Calculated properties

CsRbSr2Cl6 (space group Amm2); PET-MAD-S 1.6 (machine-learned potential); G_Hill: 8.79 GPa; Young's modulus E in the Hill approximation: 22.92 GPa; highest Γ-point phonon frequency of the simulation cell: 230.7 cm⁻¹; ν_VRH: 0.304; longitudinal wave speed c_L in a polycrystal: 3.219 km s⁻¹; transverse sound velocity v_t of the polycrystalline aggregate: 1.708 km s⁻¹
ordered Ta0.5Nb0.5P (space group #7); PET-MAD-S 1.6 (machine-learned potential); G_Hill: 99.36 GPa; Young's modulus E in the Hill approximation: 249.6 GPa; highest Γ-point phonon frequency of the simulation cell: 378.1 cm⁻¹; formation energy referenced to the I41md phases of NbP and TaP: -1.163 meV per atom; ν_VRH: 0.256; longitudinal wave speed c_L in a polycrystal: 5.870 km s⁻¹
La2Pt3AuSi4 (space group Amm2); PET-OMat-S (machine-learned potential); G_Hill: 39.70 GPa; Young's modulus E in the Hill approximation: 107.3 GPa
Re3MoO12 (rhenium molybdenum oxide) (space group #123); MACE-MPA-0 (machine-learned potential); G_Hill: 109.8 GPa; Young's modulus E in the Hill approximation: 280.6 GPa; highest Γ-point phonon frequency of the simulation cell: 967.5 cm⁻¹
ordered In0.6Ga0.2Al0.2As (space group #160); PBEsol; G_Hill: 30.42 GPa; Young's modulus E in the Hill approximation: 78.11 GPa; c11: 105.3 GPa; c12: 40.07 GPa; c13: 33.70 GPa; c33: 116.9 GPa
ordered Hg0.8Zn0.2Se (space group #160); PET-OMat-S (machine-learned potential); G_Hill: 15.78 GPa; Young's modulus E in the Hill approximation: 42.17 GPa; c11: 67.41 GPa; c12: 31.11 GPa; c13: 28.33 GPa; c33: 75.83 GPa
MgCo6Si2Ge4 (space group P-6m2); PET-OMat-S (machine-learned potential); G_Hill: 84.13 GPa; Young's modulus E in the Hill approximation: 214.9 GPa; highest Γ-point phonon frequency of the simulation cell: 395.0 cm⁻¹
iron(III) tantalate (space group #14); MACE-MPA-0 (machine-learned potential) (remark: not the ground state); G_Hill: 92.92 GPa; Young's modulus E in the Hill approximation: 239.2 GPa; ν_VRH: 0.287; longitudinal wave speed c_L in a polycrystal: 6.558 km s⁻¹; transverse sound velocity v_t of the polycrystalline aggregate: 3.584 km s⁻¹; Debye temperature derived from elastic moduli: 527.1 K
BiSbTe2Se (space group R3m); PET-OMat-S+D3(BJ) (machine-learned potential); G_Hill: 18.31 GPa; Young's modulus E in the Hill approximation: 46.99 GPa; c11: 64.92 GPa; c12: 20.10 GPa; c13: 26.44 GPa; c33: 50.20 GPa
Zr4Co4Bi3Sb (zirconium cobalt bismuth antimonide) (space group #215); PET-OMat-S (machine-learned potential); G_Hill: 72.27 GPa; Young's modulus E in the Hill approximation: 179.7 GPa; highest Γ-point phonon frequency of the simulation cell: 235.8 cm⁻¹; formation energy referenced to the F-43m phases of ZrCoBi and ZrCoSb: 3.637 meV per atom; ν_VRH: 0.244; longitudinal wave speed c_L in a polycrystal: 4.758 km s⁻¹
ordered Ga0.5Al0.5BN2 (space group #8); PET-OMat-S+D3(BJ) (machine-learned potential); G_Hill: 162.4 GPa; Young's modulus E in the Hill approximation: 400.5 GPa; ν_VRH: 0.233; empirically estimated Vickers hardness: 24.53 GPa; longitudinal wave speed c_L in a polycrystal: 10.34 km s⁻¹; transverse sound velocity v_t of the polycrystalline aggregate: 6.099 km s⁻¹
LaY5Nb2O14 (lanthanum yttrium niobium oxide) (space group #12); SevenNet-0+D3(BJ) (machine-learned potential); G_Hill: 73.57 GPa; Young's modulus E in the Hill approximation: 187.3 GPa; highest Γ-point phonon frequency of the simulation cell: 825.8 cm⁻¹
intermetallic CoNiAl2 (space group #10); PET-OMat-S (machine-learned potential); G_Hill: 58.05 GPa; Young's modulus E in the Hill approximation: 152.8 GPa
ordered Mg0.25Hg0.75S (space group #156); PBEsol; G_Hill: 15.89 GPa; Young's modulus E in the Hill approximation: 43.75 GPa; c11: 82.52 GPa; c12: 52.04 GPa; c13: 43.00 GPa; c33: 90.17 GPa
ordered Hf0.5Zr0.5SnSe4 (space group #12); PET-OMAD-S (machine-learned potential); G_Hill: 20.47 GPa; Young's modulus E in the Hill approximation: 51.46 GPa; highest Γ-point phonon frequency of the simulation cell: 230.8 cm⁻¹; formation energy referenced to the Imma phases of ZrSnSe4 and HfSnSe4: 0.160 meV per atom
BeGeAs2 (space group #160); SevenNet-l3i5 (machine-learned potential); G_Hill: 29.37 GPa; Young's modulus E in the Hill approximation: 77.72 GPa; c11: 109.8 GPa; c12: 52.77 GPa; c13: 48.07 GPa; c33: 144.7 GPa